Compound  Case  Method  Remark  Result
rutile TiO2 with 1 Ti replaced by Hf in a supercell of 8 formula units  coherently strained (110) film, biaxial ε_∥ = +2%, C2/m symmetry  DD-PBE0 on r2SCAN+rVV10 geometries  not checked against measurements; for one orientation of the dopants; its symmetry isn't settled  calculated band-gap energy 3.34 eV
5-layer stack of WSe2 in AbA BcB AbA BaB CbC stacking  site letters run upward through the stack, cations lowercase and anions uppercase  rev-vdW-DF2 with spin-orbit coupling  not checked against measurements  calculated band-gap energy 0.94 eV
t-ZrO2:Sr (P42/nmc) with 3.12% Sr on the cation sublattice and 1.56% charge-compensating V_O on the O sublattice  epitaxially strained to the (001) plane of the polar phase at 0% biaxial strain, in its own lowest-energy orientation, single Zr31SrO63 SQS  HSE06 on r2SCAN+rVV10 geometries  not checked against measurements  calculated band-gap energy (counting any defect levels) 5.49 eV
Ca-doped SrTiO3 perovskite (5 Ca replacing Sr per 8 f.u.)  one quasi-random cell, stress-free, space group Pm  LDA  not checked against measurements  calculated band-gap energy 2.33 eV
polar orthorhombic (Pca21) HfO2 with Al on 6.25% of the cation sites, Y on 6.25% of the cation sites and compensating vacancies on 3.12% of the O sites  stress-free, one quasi-random Hf28Al2Y2O62 cell, lowest unconstrained path found for polarization reversal in 32 formula units  HSE06 on r2SCAN+rVV10 geometries  the polar phase is strongly distorted  calculated band-gap energy (at the transition state) 5.33 eV
180° polarization domain wall on the (010) plane of orthorhombic HfO2 (space group No. 29, Pca2_1)  with the tetragonal pattern reversed and the polar layers shifted by half a cell, at +2% biaxial strain across the polar axis  r2SCAN+rVV10  not checked against measurements  calculated band-gap energy (of a single domain, on the supercell's k-mesh) 4.98 eV; calculated band-gap energy (with the walls, on the supercell's k-mesh) 4.51 eV; valence band edge relative to the single-domain value 0.24 eV; E_c − E_c(single domain) -0.23 eV
monoclinic (P21/c) Hf0.5Zr0.5O2 with La on 6.25% of the cation sites, Ce on 3.12% of the cation sites and compensating vacancies on 1.56% of the O sites  stress-free, one quasi-random Zr15Hf14La2CeO63 cell  r2SCAN+rVV10  not checked against measurements  calculated band-gap energy (counting any defect levels) 2.11 eV
polar Pca2₁ phase of ZrO2 with 18.8 cat.% Cr and compensating vacancies on 4.69% of O sites  0 GPa, Zr26Cr6O61 quasirandom supercell, single configuration  HSE  not checked against measurements; the polar phase is strongly distorted  calculated band-gap energy (counting any defect levels) 3.90 eV
polar orthorhombic Hf0.5Zr0.5O2 (space group Pca2_1) with 12.5% of the cations replaced by La and 6.25% of the anions replaced by F  0 GPa, Hf14Zr14La4O60F4 quasirandom supercell, single configuration  HSE06 on r2SCAN+rVV10 geometries  not checked against measurements  calculated band-gap energy (counting any defect levels) 5.59 eV
perovskite BaZrO3 with 2 Ca for Ba in 8 formula units  one quasi-random cell, stress-free, space group Pmm2  DD-PBE0 on r2SCAN+rVV10 geometries  not checked against measurements  calculated band-gap energy 5.29 eV
polar o-Hf0.25Zr0.75O2 with 6.25% of the cations replaced by Ge  zero stress, single Zr23Hf7Ge2O64 SQS, homogeneous polarization switching via the tetragonal phase  HSE06 on r2SCAN+rVV10 geometries  -  calculated band-gap energy (at the transition state) 5.63 eV
rutile-type TiO2 with 1 Al and 1 Ta substituted on the Ti sublattice per 8-formula-unit cell  (110) epilayer, 0% biaxial strain, most stable atomic arrangement identified, sp. gr. Cm  DD-PBE0 on r2SCAN+rVV10 geometries  not checked against measurements; for one orientation of the dopants  calculated band-gap energy 3.33 eV